DFT results

Q: What does r²SCAN+SOC give for Ca1 S2 Y1 in P4/mmm?
A: The electronic DOS in a window of about ±0.4 eV centered on the Fermi energy is 0.278 states/eV per atom.